Calculated properties

r2SCAN+rVV10 run on bare Ru(0001), band of the antisymmetric C-H stretch of CH3 bonded to N (the higher in wavenumber of 2 such; 7 modes per cell) at the reacting site after the step Hf(NMe2)4 → Hf(NMe2)3* + NMe2*, 1.0 nm² cell (remark: such values missed their lab check in r2SCAN+rVV10; the product may have lower forms) finished: harmonic wavenumber of the band's lowest mode = 2990 cm-1, harmonic wavenumber of the band's highest mode = 3080 cm-1
r2SCAN+rVV10 run on hydroxylated α-Al2O3(0001), with 15.3 bridging OH per nm², band of the O-H stretch of weakly hydrogen-bonded OH bonded to two Al (3 modes per cell) at the reacting site after the step O-H* + HfCl4 → O-HfCl3* + HCl, 1.4 nm² cell (remark: such values missed their lab check in r2SCAN+rVV10; the product may have lower forms) finished: harmonic wavenumber of the band's lowest mode = 3708 cm-1, harmonic wavenumber of the band's highest mode = 3738 cm-1, harmonic wavenumber (as seen by a field normal to the surface) = 3727 cm-1, harmonic wavenumber (as seen by a field parallel to the surface) = 3721 cm-1